HISS run on HfZrO4 (space group Pc), Ga on Hf's site next to a vacancy of O, on the O site with 2 Hf + 1 Zr neighbours at a mean 2.11 Å, net spin 1 μB at charge +2 and 0 μB at charge +1 (remark: such values missed their lab check) finished: emission width at 0 K (electron capture at charge +2) = 0.57 eV